a shorted capacitor of polar (Pca21) Hf0.5Zr0.5O2 (001) between HfN(001) electrodes, 8 cation planes thick, ordered alloy, rock-salt HfN strained to fit the film, abrupt single-domain model, polarization counted from cubic fluorite by TASK on r2SCAN+rVV10 geometries (remark: the same calculation in r2SCAN+rVV10 missed its lab check; includes any change in the interface's bonding) -> change in electron Schottky barrier height on polarization reversal (P away from minus toward the electrode) 1.06 eV
a shorted capacitor of wurtzite AlN (0001) between Ru(0001) electrodes, 8 cation planes thick, hcp Ru strained to fit the film, abrupt single-domain model, with 1/3 N removed for each outermost cation at its top interface, at the bottom electrode by r2SCAN+rVV10 (remark: this method missed its lab check; includes any change in the interface's bonding) -> change in electron Schottky barrier height on polarization reversal (P away from minus toward the electrode) -0.24 eV, λ_eff of the electrode/film interface -0.008 angstrom
a shorted capacitor of polar (Pca21) Hf0.5Zr0.5O2 (001) between Ti-ended TiN(111) electrodes, 8 cation planes thick, ordered alloy, rock-salt TiN strained to fit the film, abrupt single-domain model, polarization counted from cubic fluorite, with 1/2 O removed and 1/2 F added for each outermost cation at its top interface, at the bottom electrode by PBEsol on r2SCAN+rVV10 geometries (remark: the same calculation in r2SCAN+rVV10 missed its lab check; includes any change in the interface's bonding) -> change in electron Schottky barrier height on polarization reversal (P away from minus toward the electrode) 0.42 eV
ferroelectric Pca2_1 Hf0.5Zr0.5O2(001) film sandwiched between Mo(110) electrodes under short-circuit conditions, 8 cation planes thick, ordered alloy, bcc Mo strained to fit the film, abrupt single-domain model, polarization counted from cubic fluorite, with 1/6 O added for each outermost cation at its top interface, at the bottom electrode by RPBE on r2SCAN+rVV10 geometries (remark: the same calculation in r2SCAN+rVV10 missed its lab check; includes any change in the interface's bonding) -> change in electron Schottky barrier height on polarization reversal (P away from minus toward the electrode) -0.03 eV
a shorted capacitor of polar (Pca21) Hf0.5Zr0.5O2 (001) between RuAl(110) electrodes, 8 cation planes thick, ordered alloy, CsCl-type RuAl strained to fit the film, abrupt single-domain model, polarization counted from cubic fluorite, with 1 O added for each outermost cation at its top interface, at the top electrode by LDA on r2SCAN+rVV10 geometries (remark: the same calculation in r2SCAN+rVV10 missed its lab check; an electrode reconstructed; includes any change in the interface's bonding) -> change in electron Schottky barrier height on polarization reversal (P away from minus toward the electrode) 0.10 eV
a shorted capacitor of wurtzite Al0.86Sc0.14N (0001) between Ti(0001) electrodes, 8 cation planes thick, ordered alloy with zigzag chains of the rarer cation, hcp Ti strained to fit the film, single domain by LDA on r2SCAN+rVV10 geometries (remark: the same calculation in r2SCAN+rVV10 missed its lab check; an interface reacted; includes any change in the interface's bonding) -> change in electron Schottky barrier height on polarization reversal (P away from minus toward the electrode) -0.97 eV
wurtzite Al0.67Sc0.33N(0001) film sandwiched between two Pt(111) electrodes under short-circuit boundary conditions, 8 cation planes thick, ordered alloy with zigzag chains of the rarer cation, fcc Pt strained to fit the film, abrupt single-domain model, with Ta in place of the metal of the electrode's first plane at its top interface, at the bottom electrode by PBEsol on r2SCAN+rVV10 geometries (remark: the same calculation in r2SCAN+rVV10 missed its lab check; an electrode reconstructed; includes any change in the interface's bonding) -> change in electron Schottky barrier height on polarization reversal (P away from minus toward the electrode) -0.38 eV
ferroelectric Pca2_1 ZrO2(001) film sandwiched between Pd(111) electrodes under short-circuit conditions, 8 cation layers thick, fcc Pd strained to match the film, abrupt interfaces, single domain, polarization referenced to cubic fluorite by RPBE on r2SCAN+rVV10 geometries (remark: the same calculation in r2SCAN+rVV10 missed its lab check; the electrode is strained by up to 5.9%; includes any change in the interface's bonding) -> change in electron Schottky barrier height on polarization reversal (P away from minus toward the electrode) -0.64 eV
short-circuited TiN(111)/ZrO2(001)/TiN(111) capacitor with a polar Pca2_1 film and Ti-terminated electrodes, 8 cation planes thick, rock-salt TiN strained to fit the film, abrupt single-domain model, polarization counted from cubic fluorite, with 1/2 N added for each outermost cation at its top interface, at the top electrode by PBEsol on r2SCAN+rVV10 geometries (remark: the same calculation in r2SCAN+rVV10 missed its lab check; a band edge is near the Fermi level in r2SCAN+rVV10, so carriers may spill into the film; electrons in the film probably pin an interface's barrier; includes any change in the interface's bonding) -> change in electron Schottky barrier height on polarization reversal (P away from minus toward the electrode) 0.38 eV
short-circuited TiN(111)/Al0.67Sc0.33N(0001)/TiN(111) capacitor with a wurtzite film and Ti-terminated electrodes, 8 cation planes thick, ordered alloy with zigzag chains of the rarer cation, rock-salt TiN strained to fit the film, abrupt single-domain model, with Ru in place of the metal of the electrode's first plane at its top interface, at the bottom electrode by r2SCAN+rVV10 (remark: this method missed its lab check; the electrode is strained by up to 5.6%; an electrode reconstructed; includes any change in the interface's bonding) -> change in electron Schottky barrier height on polarization reversal (P away from minus toward the electrode) -1.01 eV, λ_eff of the electrode/film interface -0.040 angstrom
ferroelectric Pca2_1 HfO2(111) film sandwiched between Ru(0001) electrodes under short-circuit conditions, 6 cation planes thick, hcp Ru strained to fit the film, abrupt single-domain model, polarization counted from cubic fluorite, with 1/2 F added for each outermost cation at its top interface, at the top electrode by r2SCAN+rVV10 (remark: this method missed its lab check; includes any change in the interface's bonding) -> change in electron Schottky barrier height on polarization reversal (P away from minus toward the electrode) 0.33 eV, λ_eff of the electrode/film interface 0.046 angstrom
MFM capacitor at 0 V (ferroelectric: Pca21 Hf0.5Zr0.5O2 (111), both electrodes: Rh (111)), 6 cation planes thick, ordered alloy, fcc Rh strained to fit the film, abrupt single-domain model, polarization counted from cubic fluorite, with 1/2 N added for each outermost cation at its top interface, at the bottom electrode by r2SCAN+rVV10 (remark: this method missed its lab check; includes any change in the interface's bonding) -> change in electron Schottky barrier height on polarization reversal (P away from minus toward the electrode) -0.07 eV, λ_eff of the electrode/film interface -0.010 angstrom